DFT results

We ran r²SCAN+SOC on the (100) surface of CaPt₂GaSn in P4/nmm, no. 129 (film 8.5 angstroms in thickness) and found that its density of states within about 0.2 eV of the Fermi energy is 0.507 states/eV per atom.
We ran HSE06 on a Sc(Ta) center in Zr₂TaMoC₄ in P1, no. 1 (site fraction 1/4) and found that its density of states within about 0.4 eV of the Fermi energy is 0.278 states/eV per atom.
When the (110) surface of Ta₃Mo₈ in C2/m, no. 12 (film 8.3 angstroms in thickness) is calculated with SG4 (remark: doubtful: it includes the strain energy of another functional's geometry), the surface energy is 3.53 J/m^2.
We ran rVV10 on a (100)-oriented film of PtPdZn₄ (≈8-Å-thick layer with the outermost Zn substituted by Cd, indices in the ordered crystal's lattice basis) and found that its electron work function is 3.98 eV.
When an Ag(Sr) center in BaSrTiS₄ in P2₁/m, no. 11 (site fraction 1/4) is calculated with vdW-DF2, the total spin magnetic moment of the cell is 1 μ_B and the maximum spin magnetic moment on a single atom is 0.255 μ_B.
We ran r²SCAN on a Co(Ni) center in ScRhNiZn in F-43m, no. 216 (site fraction 1/8) and found that its energy of substitution is 0.44 eV.
We ran r²SCAN+D3(BJ)-ATM on RuPSe in P2₁/c, no. 14 and found that its formation energy per atom is -0.57 eV/atom.
We ran r²SCAN on TaTiCo₆ in Pmm2, no. 25 (remark: doubtful) and found that its magnetic moment per atom is 0.88 μB per atom.
When RhNi₃ in Pm-3m, no. 221 is calculated with HSEsol, the density of states within about 0.2 eV of the Fermi energy is 0.461 states/eV per atom, the spin polarization near EF is -60.90 % and the maximum spin magnetic moment on a single atom is 1.109 μ_B.
We ran HSE06 on a V(Si)⁰ center (site 4 of 6) in Si₃Ge₂Sn in P1, no. 1 (48-atom cell, μi = μi(pure element)) (remark: doubtful: it includes the strain energy of another functional's geometry) and found that its E_form is 2.07 eV.
When a Pt(Ag) center (next to 2 Ag, 4 Al and 6 Zn) in Ag₃Zn₄Al₂ in C2/m, no. 12 (site fraction 1/12) is calculated with PBEsol (remark: doubtful), the energy of substitution is -1.69 eV.
When a neutral Ga-on-Mg antisite in Sr3Mg2Au4Ga2 in P-3m1 (33-atom cell, from the pure elements) is calculated with PBEsol, the E_form is 0.15 eV.
We ran mBEEF on Pt₈In in I4/mmm, no. 139 (remark: doubtful: it includes the strain energy of another functional's geometry) and found that its formation energy per atom is -0.15 eV/atom.
We ran r²SCAN+rVV10 on the (001) surface of WNiSi in Pnma, no. 62 (film 3.5 angstroms in thickness) and found that its electron work function is 4.34 eV.
We ran r²SCAN on a neutral Ga vacancy (next to 1 As, 1 Ga and 2 P) in Ga2PAs in P21/m (32-atom cell, from the pure elements) (remark: doubtful) and found that its E_form is 2.79 eV.
We ran PBEsol on a Bi(S) center (site 3 of 3) in wurtzstannite Cu₂ZnSnS₄ (site fraction 1/16) (remark: doubtful: the moment doesn't fit the electron count, so bands are partly filled on this k-mesh) and found that its total spin magnetic moment of the cell is 0.877 μ_B and its maximum spin magnetic moment on a single atom is 0.143 μ_B.